## SnSi2 [Cm], neutral silicon vacancy (next to 2 Si and 2 Sn), 30-atom cell, Sn-rich
PBE results
E_form: 2.55 eV